Simulation summary

Within r2SCAN+D3(BJ)-ATM, monoclinic AgNa3Br3I (space group Cm) (remark: doubtful: it includes the strain energy of another functional's geometry) is found to have an E_f of -1.4 eV atom⁻¹.
Within r2SCAN+SOC, hexagonal InTaTiC (space group P-6m2) is found to have an E_f of -0.7 eV atom⁻¹.
Within MS0, tetragonal ordered Cs0.5K0.5NaS (space group P4mm) is found to have an E_f of -1.2 eV atom⁻¹.
Within DFT (r2SCAN), hexagonal AgRbS (space group P-6m2) is found to have an E_f of -0.8 eV atom⁻¹.
rhombohedral CrPrO3 (space group R-3c) was studied in DFT (PBEsol), where its E_f equals -2.7 eV atom⁻¹.
Within r2SCAN+D3(BJ), tetragonal InAg3Mg4 (space group P4/mmm) is found to have an E_f of -0.2 eV atom⁻¹.
Within DFT (PBEsol), tetragonal ZnIn3Ca (space group I4mm) is found to have an E_f of -0.3 eV atom⁻¹.
tetragonal Au2BaTe2 (space group I4/mmm) was studied in hybrid DFT (HSE06), where its E_f equals -0.7 eV atom⁻¹.
Within r2SCAN+D3(BJ), Hf2Zr2SeS4Te3 (space group Pm) is found to have an E_f of -1.5 eV atom⁻¹.
rhombohedral IrTlS2 (space group R-3m) was studied in PET-OMAD-S (machine-learned potential), where its E_f equals -0.4 eV atom⁻¹.
cubic SnMn4Mg (space group F-43m) was studied in rSCAN (remark: doubtful: it includes the strain energy of another functional's geometry), where its E_f equals 0.5 eV atom⁻¹.
Within DFT (PBEsol), rhombohedral Sc2PbGeO6 (space group R3) is found to have an E_f of -2.5 eV atom⁻¹.